An O atom (in C2H8GaHfO3; bonded to Ga and Hf; accepting an H bond from O) of the adsorbed product of the step Hf-O-H* + GaMe3 → Hf-O-GaMe2* + CH4 (earlier: HfCl4 binds at O-H and loses Cl as HCl, then H2O replaces the grafted group's Cl with OH, releasing HCl (three times)) on α-cristobalite SiO$_{2}$(101) slab with single (Q3) silanols at a coverage of 4.9 nm⁻² (adsorbed at a surface density of 0.61 × 10¹⁴ per cm²) was studied in PBEsol ΔSCF on r²SCAN+rVV10 geometries (remark: its lab check passed, but had no case like this; the product may have lower forms), where its oxygen 1s ionisation energy referred to the adsorbate-free surface's vacuum level after calibration against a single measured line equals 535.91 eV and its binding energy offset of the oxygen 1s photoemission peak from the substrate's own peak equals -2.03 eV.